First-principles data

luzonite Ga₀.₇₅Al₀.₂₅As [P4̄3m], interstitial B (Bᵢ), ordered alloy | r2SCAN with HSE06 band edges (remark: a lower state may be missing; a charge may not be stable) | zero phonon line (hole capture at charge 0) 1.10 eV | relaxation energy (hole capture at charge 0) 0.77 eV
GaP (gallium phosphide), Zn-O pair (ZnGa–OP), charge -1, spin 1/2, about Cs symmetry, nucleus: O with 2 Ga at 1.94 Å and 1 Zn at 2.12 Å, part of the defect, 2.75 Å from the atom with the most spin | DFT-HSE06 (remark: this charge is never the stable one) | principal ¹⁷O hyperfine value (smallest in size) -168 MHz | principal ¹⁷O hyperfine value (middle in size) -168 MHz | principal ¹⁷O hyperfine value (largest in size) -194 MHz | core-polarization part of the isotropic ¹⁷O hyperfine coupling 3.05 MHz
OH⁻-induced splitting of Ti(OH)F₂-OTi(OH)₃ (TiO₂ model cluster) at its Ti–O bond under aqueous conditions, 1 M etchant, +3 explicit H2O, hydrolytic cleavage | ωB97M-V/C-PCM//B3LYP-D4 (remark: this method missed its lab check; the change with temperature is unreliable; the metal has fewer neighbors than in many solids, so may react far more easily than its film; the metal may hold too few waters; ωB97M-V's barriers on metals are below measured ones; forms with a further bridge, which can be much lower, were left out) | log10 of the Eyring rate per bond in s⁻¹ (80 °C, 1 mol/L of etchant) 5.7
second transition state in the aqueous cleavage of the Si-O bond of Si(OH)3-OB(OH)2 (a cluster model of borosilicate glass) by H2F3⁻, 3 further explicit waters, etchant at 1 mol/L, associative path; at this point: Si-O breaks and 2 H transfers | ωB97M-V/SMD//B3LYP-D4 | Si-O Wiberg bond order (bond to the leaving group) 0.37 | intrinsic atomic orbital charge on the central Si 1.92 e | intrinsic atomic orbital charge on the leaving O -0.77 e
Ti(OiPr)4 adsorbed on bare Cu2O(111), adsorbed without dissociation, 0.81/nm² | rev-vdW-DF2//r2SCAN+rVV10 (remark: not checked against measurements) | adsorption energy (negative if bound) -2.77 eV
2H-WS2 [P63/mmc], N on S's site next to N on S's site, 2H polytype, at the measured lattice, charge 0, Cs symmetry, local vibrational mode: the 2nd highest of 8, shared by the defect's N and N | RPBE | harmonic wavenumber 598 cm-1
Ru(0001), with a quarter layer of O in hcp hollows (2×2), band of the rock of CH3 bonded to Al and Ru (the lower in wavenumber of 2 such; one mode per cell) at the reacting site after the step AlMe3 → AlMe2* + Me*, 1.0 nm² cell | r2SCAN+rVV10 (remark: such values missed their lab check in r2SCAN+rVV10; the product may have lower forms) | harmonic wavenumber 469 cm-1 | harmonic wavenumber with D in place of H 364 cm-1
the reaction SiI3CH3* → CH3* + SiI3* on Si/Ti-terminated Ti5Si3(0001) | harmonic transition-state theory on r2SCAN+rVV10//rev-vdW-DF2 (remark: the same calculation in rev-vdW-DF2 missed its lab check on barriers; run without spin, with rev-vdW-DF2's change with spin added; the program warned about an electronic state; it probably has a faster way to split; only an estimate, as no saddle converged; further bonds break past the saddle) | log10 of the forward rate constant in s⁻¹ (200 °C) 7.4 | log10 of the forward rate constant in s⁻¹ (300 °C) 8.5 | log10 of the forward rate constant in s⁻¹ (400 °C) 9.4 | log10 of the backward rate constant in s⁻¹ (300 °C, per site at unit coverages) -14.0 | log10 of the reaction probability per collision from the gas (300 °C) 0.0
amorphous gallium zinc oxide with an atomic Ga:Zn ratio of 1:2, O atom (bonded to 3 Zn; 3.74 Å from the defect) at interstitial H (charge -1; as a hydroxyl; nearest metals Ga at 2.4 Å, Zn at 2.4 Å, Zn at 2.5 Å, Zn at 2.6 Å and Zn at 2.7 Å) | DFT-r2SCAN (remark: such values missed their lab check; a learned potential made the glass; metals trap two of the electrons, and in HSE06 such forms are almost never as stable as charge +1) | quadrupole coupling C_Q of ¹⁷O 4.64 MHz | field-gradient asymmetry η 0.35
polar orthorhombic (Pca21) Hf₀.₅Zr₀.₅O₂ with Sr on 3.12% of the cation sites and compensating vacancies on 1.56% of the O sites, (111) film, in-plane biaxial strain -3%, a single quasi-random Zr₁₆Hf₁₅SrO₆₃ configuration, best (lowest) unconstrained path found for reversing P in 32 f.u. | DFT-PBEsol (remark: not checked against measurements) | switching barrier 21.7 meV per formula unit
sapphire (alumina), La-Ga pair (LaAl–GaAl), charge +1, spin 1/2, about C1 symmetry, nucleus: O with 2 Al at 1.89 to 1.94 Å, 1 Ga at 1.94 Å, 1 O at 2.13 Å and 1 La at 2.22 Å, 2.13 Å from the atom with the most spin | DFT-HSE06 | net p spin on the atom (in its PAW sphere) 0.275 electrons
ZrC (zirconium carbide) [Fm3̄m], Au diffusing by the vacancy mechanism, C-site species + V_C pair, chemical-potential range cut off by elemental precipitation or spontaneous vacancies, stability against other compounds not imposed | optB86b-vdW on r2SCAN geometries (remark: the same calculation in r2SCAN missed its lab check; diffusion in real samples may be far faster) | activation energy of diffusion with equilibrium vacancies (Zr-rich) 3.35 eV | activation energy of diffusion with equilibrium vacancies (C-rich) 4.54 eV
gaseous LaCl2(NEt2), name: dichloro(diethylamido)lanthanum | ωB97X-D3(BJ) | La-Cl distance (center to ligand) 2.632 Å | La-N distance 2.245 Å | Cl-La-Cl angle 123 degrees | smallest Cl-La-N angle 115 degrees | largest Cl-La-N angle 121 degrees
one Sr atom on free-standing monolayer 1H-MoS2 with Nb in place of one Mo, where it lands | r2SCAN+rVV10 (remark: the spin state depends on the k-mesh) | Hirshfeld moment of Sr 0.00 μB | net spin moment 1 μB
a-Ti₄₅Al₃₀N₂₅, quenched from the melt | DFT-PBEsol (remark: a learned potential made the glass) | density 4.08 g/cm³
the reaction MoF6(g) + 7/2 SiH2I2(g) → MoSi2(s) + 3/2 SiF4(g) + 7 HI(g) | r2SCAN+rVV10//rev-vdW-DF2 (remark: this method missed its lab check, putting depositions too far uphill) | electronic reaction energy -3.69 eV | reaction free energy with each gas at 1 bar (200 °C) -6.09 eV | reaction free energy with each gas at 1 bar (300 °C) -6.53 eV | reaction free energy with each gas at 1 bar (400 °C) -6.97 eV
amorphous HfO₂ with 6.7 OH/nm², band of the antisymmetric Hf-O stretch of OH bonded to two Hf (one mode per cell) at the reacting site after the step O-H* + HfCl4 → O-HfCl3* + HCl, cell area 1.2 nm² | DFT-PBEsol (remark: one small patch, and a learned potential made the glass; the product may have lower forms) | mean length of the stretching bonds 2.117 Å
interstitial oxygen near the interface between amorphous La₂O₃ and the underlying amorphous SiO₂, 2.7 Å into the amorphous La₂O₃ layer from interface #1, charge-0 geometry bonded to 2 La + 1 O, charge--2 geometry bonded to 3 La + 1 Si | TASK (remark: one site in one model; a metastable level in HSE06; includes a wider rearrangement of the stack; the defect moves or rebonds away from this site; not converged with the cell's size; the same calculation in HSE06 missed its lab check) | transition level above valence band of amorphous La2O3 (-1/-2) 0.40 eV
amorphous InGaZnO₄ cooled from the melt at 270 K/ps, O atom (of a hydroxyl; neighbours Zn at 2.04 Å (which has 6 O), Zn at 2.06 Å (4 O), In at 2.24 Å (6 O); H at 0.975 Å; 0.98 Å from the defect) at interstitial H (charge +1; as a hydroxyl; nearest metals Zn at 2.4 Å, Zn at 2.5 Å, Ga at 2.6 Å, In at 2.8 Å and Zn at 2.8 Å) | r2SCAN with a full core hole (remark: such values missed their lab check; a learned potential made the glass; includes a lasting rearrangement of the glass) | shift of the onset of the O K-edge absorption (relative to the same atom without the defect) 1.94 eV | shift of the centroid of the O K-edge absorption (relative to the same atom without the defect) 0.88 eV
*HCOOH → *HCOO + *H on C₆H₆*-precovered Mo(321), 1.2 C₆H₆* nm⁻², surface cell area 1.67 nm² | harmonic transition-state theory on r2SCAN+rVV10//rev-vdW-DF2 (remark: the same calculation in rev-vdW-DF2 missed its lab check on clean surfaces' barriers; any barrier to entering the layer is left out) | log10 of the reaction probability per collision from the gas (300 °C, if the layer doesn't block it) 0.0
amorphous In-Ga-Zn-O (In:Ga:Zn = 3:1:1), O atom (bonded to 3 In; 3.43 Å from the defect) at interstitial H (charge -1; as a hydroxyl; nearest metals In at 2.4 Å, In at 2.7 Å, In at 2.7 Å, In at 3.0 Å and Ga at 3.2 Å) | DFT-r2SCAN (remark: such values missed their lab check; a learned potential made the glass; the structure isn't a minimum in HSE06; it may ionize in a larger cell; metals trap two of the electrons, and in HSE06 such forms are almost never as stable as charge +1) | quadrupole coupling C_Q of ¹⁷O 3.62 MHz | field-gradient asymmetry η 0.70
amorphous indium zinc oxide with an atomic In:Zn ratio of 1:5, Zn atom (bonded to 4 O; 3.52 Å from the defect) at interstitial H (charge +1; as a hydroxyl; nearest metals Zn at 2.4 Å, Zn at 2.5 Å, Zn at 2.5 Å, Zn at 2.6 Å and In at 2.7 Å) | HSE06 on r2SCAN geometries (remark: such values missed their lab check; a learned potential made the glass) | quadrupole coupling C_Q of ⁶⁷Zn 26.0 MHz
interstitial O near the interface of Si2N2O on Si(001), 0.3 Å into the Si from interface 2, bonded to 2 Si at charge 0, bonded to 2 Si at charge -2 | TASK (remark: one site in one model; one charge is only metastable; the defect moves or rebonds away from this site; the same calculation in HSE06 missed its lab check) | transition level above valence band of Si (0/-2) 1.27 eV
Dy₂O₃ (dysprosium oxide) [Ia3̄], interstitial Pt (Ptᵢ) | DD-RSH-CAM (remark: a further charge may be stable; a lower state may be missing; a charge may not be stable; this method missed its lab check) | lowest stable charge -3 e
SiO₂ film on the Si(111) substrate, O atom (bonded to 2 Si at 1.62 to 1.66 Å with an angle of 135°; 3.5 Å from the defect's centre; 0.5 Å into the amorphous SiO2 from the interface) at a Si dangling bond (backed by three Si, a centre of the Pb family) (charge -1; 0.7 Å into the Si from the interface) in a stack | HSE06 ΔSCF (remark: atoms' shifts narrowly missed their lab check; one small model of the interface) | core-level O 1s binding-energy shift (relative to the same atom without the defect) -0.49 eV
the aqueous conversion of [Zr(C6H5O3)(OH)(H2O)4]²⁺ (pentagonal bipyramidal, singlet, ligand bound by 1 carbonyl O and 1 phenolic O) to [Zr(C6H5O3)(OH)(H2O)5]²⁺ (dodecahedral, singlet, ligand bound by 1 carbonyl O and 1 phenolic O), balanced by liquid water; ligand, in any protonation state: maltolate | PBE0-D3(BJ)/SMD//B3LYP-D4 with no outer waters (remark: not checked against measurements) | standard Gibbs energy change at 25 °C 22.4 kJ/mol
Pt monomer at an A step (square microfacet) on Ti(0001) | RPBE | energy at the step's foot relative to the terrace -0.429 eV
interstitial oxygen near the interface between amorphous HfO₂ and the underlying amorphous InGaZnO₄, 6.9 Å from interface 2 inside amorphous InGaZnO₄, coordinated by 1 In + 1 O + 1 Zn in the 0 charge state and by 1 Ga + 3 Zn in the -2 state | TASK (remark: one site in one model; a metastable level in HSE06; the glass itself may hold the carrier; includes a wider rearrangement of the stack; the defect moves or rebonds away from this site; not converged with the cell's size; its depth differs with its charge; the same calculation in HSE06 missed its lab check) | transition level above valence band of amorphous InGaZnO4 (-1/-2) 0.12 eV
bixbyite indium oxide, interstitial N (Nᵢ), total spin moment of 1 μB in the +4 charge state and 0 μB in the +3 charge state, with a metastable structure in the +3 charge state | DD-r2SCAN + one-dimensional multiphonon theory with HSE06 coupling (remark: the same atoms are lower as another defect; the carrier changes its orbital on the way; near or past the s-wave limit, so it only shows fast capture; such values missed their lab check badly, and real capture can be far faster) | direct multiphonon capture cross-section at 300 K (electron capture at charge +4) 6.7e-14 cm²
α-cristobalite SiO₂(101) surface with 4.9 single silanol groups per nm², band of the antisymmetric C-H stretch of CH3 bonded to In (4 modes per cell) at the reacting site after the step Hf-O-H* + InMe3 → Hf-O-InMe2* + CH4 (earlier: HfCl4 binds at O-H and loses Cl as HCl, then H2O replaces the grafted group's Cl with OH, releasing HCl (three times)), cell area 1.6 nm² | rev-vdW-DF2 (remark: the product may have lower forms) | mean length of the stretching bonds 1.099 Å
polar dissociation of an isolated Nb(CF₃)Cl₄ molecule by electron impact to isomerized Nb(CF₃)Cl₃⁺ and Cl⁻ | ωB97M-V//ωB97X-D3(BJ) (remark: not checked against measurements) | thermochemical threshold energy at 0 K 7.60 eV
bare Ta(110), C atom (in C14H17Ru; bonded to H, 2 C and Ru; one of 4 alike) of reacted Ru(EtCp)2 (split into C14H17Ru (on Ta) and H (on Ta)), coverage 0.81 per nm² | PBEsol ΔSCF on r2SCAN+rVV10 geometries (remark: its lab check passed, but had no case like this; other products may be lower; a charge-transfer final state, so the main line may lie higher) | core-level C 1s binding energy (from the Fermi level, calibrated to one measured line) 284.63 eV